Computed values

According to HSE06, InAlLa2Sr4O2 [I4/mmm, #139] (same cell size and shape as Ca4La2AlInO2) has a lowest q = 0 optical phonon frequency ν_opt (minus sign if imaginary) of -39.88 cm-1. According to PBEsol, Lu4S3O4 [Amm2, #38] has a lowest q = 0 optical phonon frequency ν_opt (minus sign if imaginary) of 85.28 cm-1, a one-third of the trace of the high-frequency dielectric tensor of 6.771 and a static refractive index n(0) averaged over directions of 2.602. At the LDA level, Al2GaP3 [P3m1, #156] (P = 1.5 GPa) shows a calculated E_gap of 1.3 eV. At the PBEsol level, LuAl2LaO6 [P3m1, #156] shows a lowest q = 0 optical phonon frequency ν_opt (minus sign if imaginary) of 53.03 cm-1, a one-third of the trace of the high-frequency dielectric tensor of 4.400, a static refractive index n(0) averaged over directions of 2.098 and an optical birefringence (extraordinary minus ordinary) of -0.097. According to r2SCAN, Si3CO8 [P1, #1] has a formation energy of -2.4 eV/atom. At the PET-OMAD-S (machine-learned potential) level, TaGaBa2O6 [Fm-3m, #225] shows a Hill shear modulus of 83.94 GPa, an E_Hill of 214.5 GPa, a C11 of 239.9 GPa, a C12 of 121.0 GPa, a C44 of 105.8 GPa and a VRH Poisson's ratio of 0.278. At the MACE-MPA-0 (machine-learned potential) level, CuRuZr4 [Cmmm, #65] (remark: without LO-TO splitting) shows an ω_max(Γ) of 194 cm-1. According to r2SCAN, TiRh3 [Pm-3m] (+3% uniaxial strain along [001], other dimensions held) (remark: without LO-TO splitting) has an ω_max(Γ) of 205 cm-1. At the PBEsol level, Co2Ta [Cmmm, #65] shows an average DOS within approximately ±0.2 eV of the Fermi level of 0.543 states/eV per atom. According to PBEsol, RuPdSi [F-43m] has a C44 of 42.36 GPa, a direction-averaged Drude plasma frequency of 6.415 eV, a product of resistivity and electron mean free path, averaged over directions of 7.404 10⁻¹⁶ Ω m², a VRH Poisson's ratio of 0.357, a vL (polycrystal) of 5.837 km s⁻¹ and a vt (polycrystal) of 2.756 km s⁻¹. At the SCAN level, AlIrHfMg [F-43m, #216] shows an average DOS within approximately ±0.2 eV of the Fermi level of 0.182 states/eV per atom and an average Fermi velocity of 3.182 10⁵ m/s. At the PBEsol level, La2Co4SiGe3 [Amm2] (remark: doubtful: it relaxed to a cell whose proportions differ from the given one's by over 8%) shows a mean atomic volume of 16 Å³/atom. At the PBEsol level, Ga4AsPSb2 [I-4, #82] (+0.5% uniaxial deformation along [100]) shows a lowest q = 0 optical phonon frequency ν_opt (minus sign if imaginary) of 63.24 cm-1. At the PBEsol level, Ca2OTe [P4/nmm, #129] shows a mean atomic volume of 22 Å³/atom. At the SG4 level, Ga3InSb4 [P-43m, #215] shows a lowest q = 0 optical phonon frequency ν_opt (minus sign if imaginary) of 38.70 cm-1. According to PBEsol+D3, CsRbS [P42/mmc] has a mean atomic volume of 38 Å³/atom. According to HSE06, MoTl2O2S2 [C2/c, #15] (same cell size and shape as K2MoO2S2) (remark: without LO-TO splitting) has an ω_max(Γ) of 891 cm-1. At the HSE06 level, SnZr2 [I4/mmm, #139] shows a mean atomic volume of 22 Å³/atom. At the PET-OMat-S (machine-learned potential) level, CoMo3 [C2/m] shows a highest phonon frequency at q = 0 for the cell used in the calculation of 249.2 cm-1. According to MACE-MPA-0 (machine-learned potential), Ti2Hf2P [P-3m1, #164] has a Hill shear modulus of 30.40 GPa, an E_Hill of 83.96 GPa, a C11 of 142.9 GPa, a C12 of 101.0 GPa, a C13 of 92.77 GPa and a C33 of 211.3 GPa. According to HSE06, TiMoNiAl [F-43m] has a formation energy of -0.2 eV/atom. At the PBEsol level, NiRu3Mo2 [P3m1, #156] ([11-20], [1-100] shear strain component = +0.75%) shows an average DOS within approximately ±0.2 eV of the Fermi level of 1.052 states/eV per atom, a strain energy per atom of 0.212 meV per atom and a shearing stress of 0.695 GPa. At the PET-OMat-S (machine-learned potential) level, SnMn4Y2Si3 [Amm2, #38] shows a formation energy of -0.5 eV/atom. At the r2SCAN level, Zr2TiCu [P4/mmm] shows an average DOS within approximately ±0.2 eV of the Fermi level of 0.755 states/eV per atom, an average Fermi velocity of 2.958 10⁵ m/s, a Hill shear modulus of 47.33 GPa, an E_Hill of 124.6 GPa, a C11 of 178.7 GPa and a C12 of 62.42 GPa.